[LAK ΔSCF on r2SCAN geometries] amorphous form of InGaZnO4, Ga atom (neighbours O at 1.84, 1.85 and 1.87 Å; H at 1.59 Å; nearest metal Zn at 2.69 Å; 1.59 Å from the defect) at an O vacancy holding two H (charge 0; as two H on metals; the missing O was bonded to 1 In, 1 Ga and 1 Zn; nearest metals Ga at 1.9 Å, Zn at 2.3 Å, In at 2.5 Å, Ga at 2.8 Å and Ga at 3.1 Å) (remark: not checked against measurements; a learned potential made the glass; includes a lasting rearrangement of the glass): Ga 2p BE shift vs. mean Ga BE of the defect-free film = -0.11 eV
[PBEsol ΔSCF on r2SCAN geometries] monoclinic zirconia in P21/c, Zr self-interstitial, charge +2, atom: Zr with 7 O at 2.06 to 2.28 Å, 4.3 Å from the defect (remark: such values missed their lab check, which had only other elements; less sure, as charge may have moved towards the hole): E_B(Zr 3d) − E_B(Zr 3d, perfect crystal) = 0.18 eV
[transition-state theory on ωB97M-V//r2SCAN+rVV10 with a CCSD(T) cluster correction] α-cristobalite SiO2(101) with 4.9 single silanols per nm², reaction OH* + aniline → NHPh* + H2O (surface group's replacement), 1.63 nm² cell (remark: not checked against measurements): log10 of the gas-surface reaction rate in s⁻¹ per free site at a reactant gas pressure of 1 Torr and 100 °C = -15.1, log10 of the gas-surface reaction rate in s⁻¹ per free site at a reactant gas pressure of 1 Torr and 200 °C = -12.0, log10 of the gas-surface reaction rate in s⁻¹ per free site at a reactant gas pressure of 1 Torr and 300 °C = -10.0, log10 of the gas-surface reaction rate in s⁻¹ per free site at a reactant gas pressure of 1 Torr and 400 °C = -8.5, log10 of the rate coefficient in s⁻¹ for crossing the barrier out of the adsorbed state at 100 °C = -12.4, log10 of the rate coefficient in s⁻¹ for crossing the barrier out of the adsorbed state at 200 °C = -7.2
[ωB97M-V//ωB97X-D3(BJ)] gaseous AlMe3(C2H4), name: (ethylene)trimethylaluminium: C-centred 2p character of the orbital holding the additional electron in the structurally relaxed anion = 86 %, rms radius of the anion orbital holding the extra electron after geometry relaxation = 1.8 Å